crystal & symmetry & case & functional & result \\
\hline
TaNb3S10 & P1 & - & GGA-PBEsol & volume per atom 20.3 Å^3/atom \\
(1 0 0) Y$_2$Sb surface & P4/nmm, tetragonal & 6.6 Å thick film & GGA-PBEsol & surface energy 1.11 J/m² \\
(1 0 0) LaNiCuSi$_2$ surface & I$\bar{4}$m2, tetragonal & 8.2 Å thick film & r²SCAN & work function φ 3.86 eV \\
Nb4V2C3 & - & (10-10) film, about 9 Å thick ({11-20} on the underlying hexagonal axes) & PBEsol+DMFT & highest long-lived on-site d-electron moment in the paramagnetic (PM) phase 0.423 μ_B; instantaneous d-shell moment (maximum over sites) 1.888 μ_B; effective mass enhancement 1.220 \\